First-principles data

Formula; System; Functional; Remark; Shortest Ir-Ir bond distance [angstrom]; Length of the longest iridium–iridium bond [angstrom]; d(Ir–C_ads) [angstrom]
uncovered (111) face of iridium; "surface Ir atom (bonded to 9 Ir, and to C of the adsorbate; 0.1 Å above the adsorbate-free surface's top heavy atom) beside the adsorbed product of the step NMe2* → NMe* + CH3* (earlier: NMe2 is adsorbed alone), at a coverage of 0.98/nm²"; r2SCAN+rVV10; the product may have lower forms; 2.68; 2.80; 2.11